First-principles data

layered LiCoO2 [R-3m] by r²SCAN+rVV10 => calculated max. energy gap near E_F 1.911 eV, calculated energy gap between occupied and unoccupied states 1.911 eV
beta-Si3N4 [P63/m] by HSE06@PBE => calculated max. energy gap near E_F 5.794 eV, calculated energy gap between occupied and unoccupied states 5.794 eV [lab value: Si3N4 (amorphous): band gap 5.0 eV (stoichiometric)]
triclinic Ga1 In1 O3 [P1, triclinic], Al_Ga (4-fold site), site fraction 1/6 by rSCAN => calculated max. energy gap near E_F 1.714 eV, calculated energy gap between occupied and unoccupied states 1.714 eV [lab value: undoped Ga1 In1 O3 (β-Ga2O3 type, C2/m): band gap 3.3 eV (approximate)]
monoclinic Hf1 O8 Si3 [P2, monoclinic], neutral V_O (site 2 of 4), calculated in a cell of 24 atoms by HSE06 => calculated max. energy gap near E_F 4.191 eV, calculated energy gap between occupied and unoccupied states 4.191 eV